Crystal  Symmetry  Case  Method  N(E) within ~0.4 eV of EF [states/eV per atom]
Ti6FeIn2  P-62m  W_{Ti} (13-fold site), 1/18 substitution  DFT-LDA  1.223